Computed values

According to r2SCAN meta-GGA, Zn2SnSiN4 [Pmn21] has a K_0 of 181 GPa.
At the r2SCAN meta-GGA level, tetragonal Li3Be3As2P [P4/nmm] shows a K_0 of 59 GPa.
At the r2SCAN meta-GGA level, trigonal MgWSiO6 [P312] shows a K_0 of 261 GPa.
According to r2SCAN meta-GGA, orthorhombic CrRuB8 [Fdd2] has a K_0 of 278 GPa.
At the r2SCAN meta-GGA level, cubic InNbO3 [Fd-3m] shows a K_0 of 129 GPa.
At the GGA-PBEsol level, Hf5Ir3B [P63/mcm] shows a K_0 of 189 GPa.
At the r2SCAN meta-GGA level, orthorhombic MoIr2 [Pmmn] shows a K_0 of 344 GPa.
At the r2SCAN meta-GGA level, tetragonal Si3Se5S [P42/m] shows a K_0 of 8 GPa.
According to r2SCAN+U, orthorhombic Bi2Co4O9 [Pbam] has a K_0 of 109 GPa.
At the r2SCAN+U level, orthorhombic AlTiBO5 [Pnnm] shows a K_0 of 170 GPa.
According to r2SCAN meta-GGA, orthorhombic Cs2LiVO4 [Cmc21] has a K_0 of 33 GPa.
According to r2SCAN+rVV10, monoclinic NaCuAl2Te4 [Pc] has a K_0 of 42 GPa.
According to r2SCAN meta-GGA, orthorhombic Sc2Ti3Ni4CuSn4Sb [Imm2] has a K_0 of 120 GPa.
At the r2SCAN meta-GGA level, MnP-type rhodium germanide shows a K_0 of 170 GPa.
At the r2SCAN+rVV10 level, tetragonal Be5P4F10 [P-4m2] shows a K_0 of 52 GPa.
At the r2SCAN meta-GGA level, orthorhombic Sr18NiTi6Ge2O36 [Fmmm] shows a K_0 of 137 GPa.